rVV10 run on I6 Pb5 S2 (C2/m), 2D slab, number of layers: 2 finished: E_vac − E_CBM = 4.15 eV
vdW-DF run on Nb1 O5 V1 (P21/m), (010) slab, 9.2 Å thick film finished: E_vac − E_CBM = 5.01 eV
HSE run on Sc2STe2 (Cm), sheet, 2 layers (remark: doubtful) finished: E_vac − E_CBM = 4.64 eV
HSE run on Ge2 Si1 (P-3m1), (10-10) slab, d_slab = 13.7 Å, hydrogen termination finished: E_vac − E_CBM = 3.38 eV
r²SCAN run on W2MoSiC4 (P3m1), (11-20) surface, 4.7 Å film finished: E_vac − E_CBM = 4.47 eV
PBEsol+D3(BJ) run on HgSnS (P21/m), (010) surface, 9.9 Å film finished: E_vac − E_CBM = 4.04 eV
HSE run on KZnP, (11-20) film, about 8 Å thick, with Na for the outermost K finished: E_vac − E_CBM = 2.86 eV
DFT-LDA run on ZnO (I4/m), (100) surface, 8.2 Å film finished: E_vac − E_CBM = 4.57 eV; vs lab value: ZnO (P63mc): electron affinity = 4.5 eV
GGA-PBEsol run on Cd1 Pb2 Sn1 Te4 (P4mm), (110) slab, 9.5 Å thick film finished: E_vac − E_CBM = 4.01 eV
DFT-LDA run on In1 S3 Sb1 (C2/m), 2D slab, number of layers: 2 finished: E_vac − E_CBM = 4.83 eV
r²SCAN run on Mg1 O4 Sn3 (C2/m), 2D slab, number of layers: 2 finished: E_vac − E_CBM = 2.99 eV
r²SCAN run on Ba1 Mg2 O8 P2 (P-3), (10-11) slab, 12.0 Å thick film finished: E_vac − E_CBM = 1.70 eV
r²SCAN run on NaCd4P3 (R-3m), (11-20) surface, 10.8 Å film finished: E_vac − E_CBM = 4.34 eV
HSE run on Li4SrBi2 (R-3m), (11-20) surface, 11.9 Å film finished: E_vac − E_CBM = 3.09 eV
HSE run on B1 Se1, 2D slab finished: E_vac − E_CBM = 2.38 eV
r²SCAN+D3(BJ) run on S1 Se1 W1 (Pmma), 2D slab, number of layers: 2 finished: E_vac − E_CBM = 3.87 eV